Crystal & Space group & System & Theory & Shortest H–As bond length, q = +1 [Å] & Displacement of H from the lattice site in charge state +1 [Å] & Shortest H–As bond length, q = -1 [Å] & Displacement of H from the lattice site in charge state -1 [Å] \\
\hline
α-As2Te3 & C2/m & H on Te's site, on the 4i site with 3 As neighbours at a mean 2.80 Å & r2SCAN+rVV10 & 1.55 & 1.24 & 1.54 & 1.26 \\